{"formula": "HfO2/SiO2 on strained Si0.5Ge0.5(001) lattice-matched in plane to Si", "case": "Si atom (bonded to 1 F at 1.60 Å, 1 O at 1.62 Å, 1 Si at 2.32 Å and 1 Ge at 2.37 Å; bonded to the added F; 0.5 Å into the Si0.5Ge0.5 from the Si0.5Ge0.5/SiO2 interface at the channel's lower face) at a Si dangling bond (backed by one Ge, one O and one Si) with added F (charge 0; 0.2 Å into the amorphous SiO2 from the Si0.5Ge0.5/SiO2 interface at the channel's lower face) in a stack", "xc": "PBEsol ΔSCF on HSE06 geometries", "remark": "atoms' shifts narrowly missed their lab check; one small model of the interface; the alloy is an ordered stand-in; the frozen core made Si's shifts 12% too large in test molecules", "EB(Si 2p) − ⟨EB⟩(Si 2p inside defect-free Si0.5Ge0.5) [eV]": 1.64, "initial-state Si 2p CLS vs. the mean line of the defect-free Si0.5Ge0.5 interior [eV]": 0.86, "final-state shift ΔE_fin(Si 2p) relative to the defect-free Si0.5Ge0.5 interior mean [eV]": 0.78}
{"formula": "clean GaN(10-10) surface", "case": "surface N atom (bonded to 3 Ga, and to Al of the adsorbate; 0.1 Å above the adsorbate-free surface's top heavy atom) beside intact adsorbed AlEt3, adsorption density 1.01 nm⁻²", "xc": "r2SCAN on r2SCAN+rVV10 geometries", "remark": "at best metastable, as a reacted form is lower", "initial-state Bader charge of N (no core hole) [e]": -1.78, "final-state partial charge on N from Bader analysis, including the charge of the core hole [e]": -1.45}
{"formula": "amorphous In-Ga-Zn oxide (In:Ga:Zn = 1:2:1)", "case": "O atom (bonded to 1 In, 1 Ga and 1 Zn at 1.80 to 2.07 Å), defect-free, quenched sample 5", "xc": "HSE06 on r2SCAN geometries", "remark": "such values missed their lab check; a learned potential made the glass", "¹⁷O quadrupole coupling C_Q (eQV_zz/h) [MHz]": -5.38}
{"formula": "hydroxylated α-Al2O3(0001) surface with 15.3 bridging OH groups per nm²", "case": "band of the bend of OH bonded to two Al and Zn (the 2nd highest in wavenumber of 3 such; one mode per cell) at the reacting site after the step O-SiMe3* + ZnEt2 → O-ZnEt* + SiMe3Et (earlier: SiMe3(NMe2) binds at O-H and loses NMe2 as HNMe2), lateral cell size 1.4 nm²", "xc": "r2SCAN+rVV10", "remark": "such values missed their lab check in r2SCAN+rVV10; the product may have lower forms", "harmonic wavenumber [cm-1]": 1029, "harmonic vibrational frequency upon H-to-D isotopic substitution [cm-1]": 759}